Computed values

r²SCAN gives Cl substituting for Si at the Σ5 (310)[001] symmetric tilt grain boundary in fluorite CoSi2 (substituting on the most compressed Si site, one solute atom per 0.89 nm²) (remark: not checked against measurements; the solute relaxes over 1 Å off that site) an impurity segregation energy with respect to a substitutional lattice site in bulk CoSi2 (negative if bound) of -0.17 eV. r²SCAN gives B-for-Si substitution at the Ru(0001)/Si-terminated CoSi2(111) CSL interface (substituting on the most compressed Si site, one solute atom per 0.86 nm², matched at 7:13 surface cells, rotated by 5.2°, Ru strained by 2% and 2%) (remark: not checked against measurements; an idealized interface, with no sites tried inside the Ru) an impurity segregation energy with respect to a substitutional lattice site in bulk CoSi2 (negative if bound) of -0.86 eV. r²SCAN gives Cu substituting for Si at the coincidence interface of Si-terminated CoSi2(111) with Ta-terminated WC-type TaN(0001) (substituting on the most compressed Si site, one solute atom per 0.86 nm², matched at 7:12 surface cells, rotated by 10.9°, TaN strained by -2.2% and -2.2%) (remark: not checked against measurements; an idealized interface, with no sites tried inside the TaN) an impurity segregation energy with respect to a substitutional lattice site in bulk CoSi2 (negative if bound) of -0.33 eV. r²SCAN predicts that S substituting for Co at the coincidence interface of Si-terminated CoSi2(111) with β-Si3N4(0001) (substituting on the most compressed Co site, one solute atom per 0.49 nm², matched at 4:1 surface cells, rotated by 0°, Si3N4 strained by -1.2% and -1.2%) (remark: not checked against measurements; an idealized interface, with no sites tried inside the Si3N4) has an impurity segregation energy with respect to a substitutional lattice site in bulk CoSi2 (negative if bound) of 0.01 eV.